1. Co9Ni2Pt (P4/mmm): r2SCAN+rVV10 (remark: doubtful: it includes the strain energy of another functional's geometry) E_f -0.04 eV atom⁻¹
2. Br2ClK3 (P3m1), P3m1 configuration, 12% heteroatomic pairs: PBEsol E_f -1.86 eV atom⁻¹
3. S2Se2VW (P-6m2): LDA (remark: doubtful: it includes the strain energy of another functional's geometry) E_f -0.90 eV atom⁻¹
4. C3Si3Sn2Ta2 (R3m): rev-vdW-DF2 E_f 0.38 eV atom⁻¹
5. ordered Hf0.5Zr0.5N (P-6m2): revPBE E_f -1.77 eV atom⁻¹
6. InGaSSe (R3m): TPSS (remark: doubtful: it includes the strain energy of another functional's geometry) E_f -0.52 eV atom⁻¹
7. Al2AsGaP2 (P3m1): PET-MAD-S 1.6 (machine-learned potential) E_f -0.63 eV atom⁻¹
8. NbO6Si2 (C222): r2SCAN (remark: doubtful: it includes the strain energy of another functional's geometry) E_f -2.71 eV atom⁻¹